First-principles data

DFT (PBEsol) run on tetragonal (P42/nmc) phase of Hf0.5Zr0.5O2 doped with Ca on 3.12% of cation sites, with 1.56% of the O sites vacant for charge compensation, clamped to the polar phase's (001) plane at -1% biaxial strain, in its own lowest orientation, one quasi-random Zr16Hf15CaO63 cell (remark: not checked against measurements) finished: average high-frequency dielectric constant ε∞ = 5.32
r2SCAN meta-GGA run on carbon incorporated interstitially at the coincidence phase boundary between (111)-oriented Al3Sc and Ti-terminated, (111)-oriented TiN, most stable interstitial site, one solute atom per 0.87 nm², matched at 1:4 surface cells, rotated by 0°, TiN strained by -3.4% and -3.4% (remark: not checked against measurements; an idealized interface, with no sites tried inside the TiN) finished: ΔE for moving the solute from an interstitial site in bulk Al3Sc to the segregation site (negative = downhill) = -0.68 eV
rev-vdW-DF2 run on AlH2I on Al-terminated Al3Ta(110) finished: adsorption-induced change in zero-point energy = 0.06 eV, net QTAIM charge on the adsorbate = -0.92 e, ΔΦ upon adsorption (1 adsorbate per 1.4 nm²) = 0.31 eV, harmonic ν_max of the adsorbate = 1260 cm^-1
HSE06 hybrid DFT run on TiPtSi (space group Pnma), r2SCAN structure, axes b < a < c finished: average Fermi velocity = 3.02 ×10⁵ m/s
rev-vdW-DF2 run on Ti substituting for one Mo atom at a depth of 1.7 Å in Si-terminated hexagonal MoSi2(10-11) (remark: this method missed its lab check on pure metals) finished: substitution energy of Ti for Mo relative to bulk Ti and bulk Mo = -0.55 eV, impurity segregation energy, E(this site) − E(same site type 4.6 Å deep) = -0.19 eV
HSE06 on r2SCAN+rVV10 geometries run on free-standing (011) slab of polar orthorhombic (Pca21) ZrO2 with 4 cation layers, polar axis c, bare, faces named by its polarization as cut (remark: not checked against measurements; the film left that phase as it relaxed, and what it became depends on the search) finished: surface excess energy per unit area relative to the parent crystal, averaged over both sides = 1.066 J/m2, E − E(bulk monoclinic P21/c) = 692.0 meV per cation, difference in vacuum energy level, positively poled face minus negatively poled face = 0.00 eV
r2SCAN+rVV10//rev-vdW-DF2 run on bond scission in Ta(CH3)2NCl2* to give Ta(CH3)NCl2* and CH3* on the N-terminated ε-TaN(10-11) slab (remark: this method puts whole depositions too far uphill) finished: reaction energy at infinite separation of the adsorbed species = -1.03 eV
r2SCAN meta-GGA run on carbon (C) (space group Fd-3m), under a constant hydrostatic tension of 2 GPa, in tension along [100], other stresses relaxed, stress and strain counted from the hydrostatic state finished: interatomic distance for the most elongated C–C neighbor pair under 12.5% tensile strain = 1.606 Å, interatomic distance for the most elongated C–C neighbor pair under 15% tensile strain = 1.622 Å, interatomic distance for the most elongated C–C neighbor pair under 17.5% tensile strain = 1.638 Å, interatomic distance for the most elongated C–C neighbor pair under 20% tensile strain = 1.655 Å, interatomic distance for the most elongated C–C neighbor pair under 22.5% tensile strain = 1.672 Å, interatomic distance for the most elongated C–C neighbor pair under 25% tensile strain = 1.689 Å
HSE06//r2SCAN+rVV10 run on Cl-terminated Si(100)-(2×1), one Cl per dimer atom, after substituting F for 1.7 Cl per nm², 1.18 nm² cell (remark: r2SCAN+rVV10 missed its lab check on level shifts) finished: ΔV_vac relative to the unmodified surface, referenced to the bulk-like potential in the slab interior = 0.12 eV
HSE06 on r2SCAN geometries run on amorphous InGaZnO4 generated with a cooling rate of 3 K/ps, O atom (neighbours Ga at 1.81 Å (which has 4 O), Ga at 1.91 Å (6 O), In at 2.23 Å (6 O); H at 2.10 Å; 2.1 Å from the defect) at interstitial H (charge 0; as H on metal; nearest metals Zn at 1.7 Å, Ga at 2.2 Å, Ga at 2.7 Å, In at 2.9 Å and Zn at 3.2 Å) (remark: a learned potential made the glass; this form is never the stable one in HSE06) finished: site-projected s spin magnetisation (PAW sphere) = 0.005 electrons, p-orbital spin population in the atom's PAW sphere = 0.105 electrons
harmonic transition-state theory on rev-vdW-DF2 run on cyclo[CH(O)CHCH2CH2CHCH]* → chd* + O* on Ir(111), chd: 1,3-cyclohexadiene (remark: this method missed its lab check on barriers) finished: log10 of the forward rate constant in s⁻¹ at 200 °C = 2.6, log10 of the forward rate constant in s⁻¹ at 300 °C = 4.5, log10 of the forward rate constant in s⁻¹ at 400 °C = 5.9, log10 of the reverse rate constant in s⁻¹ at 300 °C, per site at unit coverages = -0.9
HSE06 on r2SCAN+rVV10 geometries run on wurtzite-type GaN with boron substituted on 20.8% of the cation sites, stress-free, one quasi-random Ga38B10N48 cell, uniform polarization reversal through the layered hexagonal structure finished: calculated band gap (at the transition state) = 3.0 eV